{"formula": "RbZnInCl6", "sg": "P312", "xc": "DFT-r2SCAN", "lowest zone-center optical phonon frequency (negative if imaginary) [cm⁻¹]": 59.87}